r2SCAN+D3(BJ)-ATM run on intermetallic CaYRh₂ (P4/mmm, no. 123), (110) facet, thickness t = 7.1 Å finished: workfunction = 3.63 eV
rVV10 run on Sc₃CF₃ (R-3, no. 148), nanosheet, number of layers: 1 finished: workfunction = 3.67 eV
r2SCAN+rVV10 run on magnesium nickel hydride (MgNi₂H₃) (Cmce, no. 64), (110) facet, thickness t = 4.0 Å finished: workfunction = 3.51 eV
GGA-PBEsol run on cerium copper silicide (CeCu₂Si₂) (I4/mmm, no. 139), (100) facet, thickness t = 4.0 Å finished: workfunction = 3.91 eV
HSE run on Ba2LaAu (P4mm), (110) surface, 11.1 Å film finished: workfunction = 2.36 eV
r2SCAN+SOC run on intermetallic CaPtCuGa₂ (P4/nmm, no. 129), (100) facet, thickness t = 8.5 Å finished: workfunction = 4.00 eV
r²SCAN run on Hf2ZnC (Cmcm), (001) surface, 8.9 Å film finished: workfunction = 4.00 eV
HSE run on rubidium palladium sulfide (Rb₂Pd₃S₄) (Fddd, no. 70), (010) facet, thickness t = 10.7 Å finished: workfunction = 4.29 eV
r²SCAN run on Ir2Rh (I4/mmm), (101) surface, 10.5 Å film finished: workfunction = 5.03 eV
HISS run on intermetallic HfCoAl₂, (001)-oriented film, ca. 13 Å thick, in the ordered crystal's own setting, outermost Al sites occupied by Ga finished: workfunction = 4.27 eV
GGA-PBEsol run on intermetallic ZrPt₆Zn₅ (Cmmm, no. 65), (010) facet, thickness t = 18.0 Å finished: workfunction = 4.83 eV
optB88-vdW run on Sr2CaGa2Ge2 (Immm), (010) surface, 11.6 Å film finished: workfunction = 3.51 eV
GGA-PBEsol run on EuGa2Al2 (I4/mmm), (100) surface, 6.3 Å film finished: workfunction = 4.14 eV
DFT-LDA run on intermetallic Ag₃Sn, (0001)-oriented film, t ≈ 7 Å, outermost Sn atoms replaced with Pb finished: workfunction = 4.67 eV
HISS run on BaAuGa (P213), (001) surface, 13.8 Å film finished: workfunction = 2.75 eV
HSE run on intermetallic CrAl₄ (I4/m, no. 87), (100) facet, thickness t = 9.7 Å (remark: doubtful) finished: workfunction = 4.48 eV